DFT results

[r²SCAN+rVV10] Ga2InSe2S [#8], 2D sheet, 1L: ionisation energy = 6.19 eV